compound  space group  method  remark  enthalpy of formation [eV per atom]  measured
TiWRh4  F-43m  PET-OMat-S (machine-learned potential)  -  -0.02  -
TaSiC2  P3m1, trigonal  PET-MAD-S 1.6 (machine-learned potential)  -  -0.04  -
La7Co2Ag  P4/mbm, tetragonal  PBE  -  -0.13  -
Hg3Zn3S5Se  P3m1, trigonal  PBEsol  -  -0.44  -
Ag2GeO3  Cmc21  MACE-MPA-0 (machine-learned potential)  -  -0.97  -
AlCoTeSe  P3m1, trigonal  PBEsol  -  -0.10  -
IrCu3Al8  C222, orthorhombic  r2SCAN  -  -0.30  -
Li4AgInSn2  R-3m, rhombohedral  PBE  -  -0.32  -
NbMnP  Pnma  PBE  -  -0.82  -
As8Te9  R-3m, rhombohedral  PBE+D3(BJ)  -  0.00  -
HfN  P63mc  LDA  -  -1.64  HfN (B1, Fm-3m): formation enthalpy = -88.2 kcal/mol, or -1.91 eV/atom (298 K)
Sr2HfZrO6  Pmm2, orthorhombic  PBEsol  -  -3.42  -
In2AlAs2Sb  Imm2, orthorhombic  r2SCAN  -  -0.36  -
triclinic CuWO4  -  r2SCAN  -  -1.80  formation enthalpy = -1105 kJ/mol (298 K)
SnGeSeTe  R3m, rhombohedral  LDA  -  -0.22  -
SiSn  Cm, monoclinic  PBE  -  0.15  -
Sb2GaP2As  P3m1, trigonal  PET-OMat-S (machine-learned potential)  -  0.08  -
WSiC2  Pm, monoclinic  PET-MAD-S 1.6 (machine-learned potential)  -  0.24  -
PdTe  R-3m  PBE+D3(BJ)  -  -0.28  PdTe (P63/mmc): formation enthalpy = -39 kJ/mol (298 K)
cubic ZrO2  Fm-3m, cubic  LDA  doubtful: it includes the strain energy of another functional's geometry  -3.78  ZrO2 (phase not stated): formation enthalpy = -258.2 kcal/mol (298 K)
Mg5Cd3S8  P222, orthorhombic  PET-MAD-S 1.6 (machine-learned potential)  -  -1.36  -
ZrTa8AlC6  P-6m2, hexagonal  LDA  doubtful: it includes the strain energy of another functional's geometry  -0.65  -
Al8C3Si3  Cm, monoclinic  PBEsol  -  0.11  -
SnSi5C6  P3m1, trigonal  RPBE  doubtful: it includes the strain energy of another functional's geometry  0.06  -